| Compound | Symmetry | Case | Method | Remark | Surface energy [J m-2] |
|---|---|---|---|---|---|
| L10 CuNi(110) surface | P4/mmm, tetragonal | 5.2 Å slab | PET-OMat-S (machine-learned potential) | - | 2.0 |
| Ge2SiC(11-20) surface | R3m, rhombohedral | 8.8 Å slab | r2SCAN meta-GGA | doubtful: it includes the strain energy of another functional's geometry | 0.9 |